With GGA-PBEsol, we obtain for tetragonal Nb1 Pd4 (I4/m) a frequency of the lowest Γ-point optical mode (negative values denote imaginary frequencies) of 137.5 cm^-1.
With PET-OMat-S (machine-learned potential), we obtain for BiMoN3 (Cmcm) a frequency of the lowest Γ-point optical mode (negative values denote imaginary frequencies) of 32.39 cm^-1.
With PET-MAD-S 1.6 (machine-learned potential), we obtain for Ba2GaTaO6 (Fm-3m) a frequency of the lowest Γ-point optical mode (negative values denote imaginary frequencies) of 136.9 cm^-1, a directionally averaged lattice thermal conductivity κL at 300 K of 8.949 W m-1 K-1 and an average κL at 300 K (isotopically pure) of 9.000 W m-1 K-1.
Calculations on orthorhombic Cd2 Hg1 S1 Se3 Zn1 (Pmm2) (+2.4% (001) biaxial strain) with PET-MAD-S 1.6 (machine-learned potential) yield a frequency of the lowest Γ-point optical mode (negative values denote imaginary frequencies) of 26.17 cm^-1.